Q: What does LAK on r2SCAN geometries give for a metal with a share of the trapped electrons at an O vacancy (charge 0) in amorphous mixed oxide of indium, gallium and zinc in the atomic proportions 4:1:1 (remark: such values missed their lab check; a learned potential made the glass; some sites aren't minima in HSE06)?
A: The magnitude of the ⁷¹Ga quadrupole coupling constant C_Q, averaged over 8 sites where the metal is Ga is 16.8 MHz, the ⁷¹Ga QCC magnitude (C_Q), min. of 8 sites where the metal is Ga is 10.6 MHz, the magnitude of the strongest ⁷¹Ga NMR quadrupolar coupling C_Q among 8 such Ga sites is 22.4 MHz and the ⁷¹Ga NMR C_Q magnitude spread (1σ, 8 sites where that atom is Ga) is 4.3 MHz.

Q: What does DFT (r2SCAN) give for a metal with a share of the trapped electrons at interstitial H (charge -1; with two electrons trapped on metals) in amorphous mixed oxide of indium, gallium and zinc in the atomic proportions 1:3:6 (remark: such values missed their lab check; a learned potential made the glass; some sites may ionize in a larger cell; some sites include a lasting rearrangement of the glass; most sites are probably less stable than at charge +1)?
A: The magnitude of the ⁷¹Ga quadrupole coupling constant C_Q, averaged over 11 sites where the metal is Ga is 19.5 MHz, the ⁷¹Ga QCC magnitude (C_Q), min. of 11 sites where the metal is Ga is 10.4 MHz, the magnitude of the strongest ⁷¹Ga NMR quadrupolar coupling C_Q among 11 such Ga sites is 26.3 MHz and the ⁷¹Ga NMR C_Q magnitude spread (1σ, 11 sites where that atom is Ga) is 4.4 MHz.